crystal	functional	remark	interfacial work of separation [J m⁻²]
cubic YMg(100)/tetragonal germanium dioxide (100) junction	r2SCAN+rVV10	this method failed a lab check: work of separation	3.33